Calculated properties

1. Y2FeIrGa4(110) [Amm2, orthorhombic], 8.9 Å film: PBEsol (remark: not the ground state) net spin moment 0.2 μB per atom
2. ZrTi2C3 [I4/mmm], Si substituting for C (next to 2 Ti and 4 Zr), 1 in 15: LDA DOS within ~0.4 eV of EF 0.184 states/eV per atom
3. BaIr2As2(101) [I4/mmm, tetragonal], 15.4 Å film: optB88-vdW calculated E_gap 0.0 eV
4. Li4Ba2SrCaBi4 [C2/m, monoclinic]: PBEsol GH 24.77 GPa, VRH Young's modulus 58.92 GPa, highest zone-center phonon frequency of the computed cell 361.9 cm⁻¹, formation energy referenced to the P-3m1 phases of Li2BaSrBi2 and Li2BaCaBi2 4.643 meV per atom, Poisson's ratio (Voigt–Reuss–Hill average) 0.189, vL (polycrystal) 3.285 km/s